PdRuIrNiSi₈ (#10) was studied in LAK (remark: doubtful: it includes the strain energy of another functional's geometry), where its E_form equals -0.21 eV per atom.
A neutral Mo vacancy (11-fold site) in Mo3Al8 (C2/m) (33-atom cell, Al-rich) was studied in MACE-MPA-0 (machine-learned potential), where its E_f equals 0.54 eV.
The point defect Mo(Ti)⁰ in TiMoTe₄ (#187) (under +1.5% of biaxial strain in the (0001) plane, 24-atom cell, from the pure elements) was studied in LDA, where its E_f equals 1.77 eV.
Mg₂HgZnSe₄ (#8) was studied in PBEsol, where its m_e* equals 0.10 mₑ.